Calculated properties

Calculations on rock-salt niobium mononitride with rSCAN yield a density of states N(E) averaged over approximately EF ± 0.4 eV of 0.453 states/eV per atom.